First-principles data

| compound | space group | case | functional | result |
|---|---|---|---|---|
| (110)-oriented FeBi₂F₈ surface | C2/m, #12 | 11.5 Å thick | r2SCAN | γ_surf 0.54 J/m^2 |
| Ba₃SnO | Imma, #74 | neutral O monovacancy, supercell size: 30 atoms, reference: pure elements | SevenNet-0 (machine-learned potential) | formation energy E_f 5.64 eV |